Simulation summary

GGA-PBEsol gives Ag$_2$InSn [P2/c] (periodic 4/4 multilayer) an average nearest-neighbor distance around In (CN = 12) of 3.072 angstrom and an average nearest-neighbor distance around Sn (CN = 12) of 3.109 angstrom.